First-principles data

Compound & System & Functional & Relative contribution of the named vibration to the band [%] \\
\hline
β-Si$_3$N$_4$(0001) functionalized with NH$_2$ at 6.0/nm² and NH at 6.0/nm² & band of the rock of NH2 bonded to two Si (one mode per cell) at the reacting site before the step N-MoF5* + N2H4 → N-MoF4(NHNH2)* + HF (earlier: MoF6 binds at N-H and loses F as HF; one surface proton had also moved), cell area 1.5 nm² & r2SCAN+rVV10 & 76 \\